First-principles data

crystal	symmetry	case	theory	density of electronic states g(E) within roughly 0.4 eV on either side of the Fermi level [states/eV per atom]
Ga2La5Sn	I4/mcm	neutral hydrogen interstitial defect (H_i), 32-atom supercell	r2SCAN+SOC	0.926